{"compound": "β-Si3N4", "space_group": "P63/m, No. 176", "system": "bismuth at the silicon position, -1 charge state, Bi relaxes to an interstitial-like position next to the vacated site", "method": "r²SCAN + T-matrix", "remark": "not checked against measurements; the defect's scattering is probably a little low; a charged defect's resonance can depend on the cell's size; this method makes the pure crystal's conductivity far too high", "frequency of the lowest phonon-scattering resonance, sharp or broad, determined from scattering phase shifts [THz]": 2.5}
{"compound": "[Zr(C6H10NO4)(OH)(H2O)2]⁰(aq)", "system": "capped octahedral, singlet, ligand bound by 2 alcohol O, 1 amine N and 1 carboxyl O; ligand, in any protonation state: bicinate", "method": "ωB97M-V/SMD//B3LYP-D4 with no outer waters", "max Wiberg BO for Zr–aqua bonds": 0.29}